Simulation summary

GaNi$_2$Y$_2$(011) slab (#71), Y-terminated, with Ni beneath by r2SCAN -> isotropic surface stress f (tensile positive) 1.7 N/m